DFT results

MgAl2O4 spinel in Fd-3m, Sb on Mg's site by DD-RSH-CAM → ZPL energy for electron capture by the +2 charge state 4.91 eV, structural relaxation energy after a defect of charge +2 captures an electron 1.42 eV, average phonon energy for electron capture in charge state +2 89 meV, lower bound on the HR factor for electron capture at charge +2 15.9, classical electron capture barrier ΔE_b (initial charge +2) 2.15 eV, peak photon energy emitted if electron capture by the +2 charge state is radiative 3.49 eV
tetragonal MgZnSe2 in P-4m2, Pd at the Mg position, alloy with an ordered atomic arrangement by DD-RSH-CAM → ZPL for capture of a valence-band hole (initial charge state -1) 1.92 eV, d_FC (hole capture, initial charge state -1) 0.34 eV, mean phonon energy of the q → q + 1 hole-capture transition with q = -1 25 meV, lower limit on the Huang–Rhys factor for hole capture by a center of charge -1 13.7, classical hole capture barrier from the configuration coordinate diagram (initial charge -1) 1.81 eV, E_em (radiative h⁺ capture, initial charge -1) 1.57 eV
yttrium aluminum garnet (Y3Al5O12), Ir at the Al position, Wyckoff 16a site, 6-fold coordinated by O, mean neighbour distance 1.92 Å by r2SCAN with HSE06 band edges → ZPL energy for electron capture by the +1 charge state 3.55 eV, structural relaxation energy after a defect of charge +1 captures an electron 0.90 eV, average phonon energy for electron capture in charge state +1 81 meV, lower bound on the HR factor for electron capture at charge +1 11.0, classical electron capture barrier ΔE_b (initial charge +1) 1.96 eV, spectral width of the emission at room temperature (e⁻ capture, initial q = +1) 0.66 eV
gallium(III) phosphide (GaP), As at an interstitial site by DD-RSH-CAM (remark: a lower state may be missing; the guest may have taken a host atom's site; this method missed its lab check on levels) → ZPL for capture of a valence-band hole (initial charge state -1) 1.38 eV, d_FC (hole capture, initial charge state -1) 0.24 eV, mean phonon energy of the q → q + 1 hole-capture transition with q = -1 29 meV, lower limit on the Huang–Rhys factor for hole capture by a center of charge -1 8.6, classical hole capture barrier from the configuration coordinate diagram (initial charge -1) 1.31 eV, E_em (radiative h⁺ capture, initial charge -1) 1.13 eV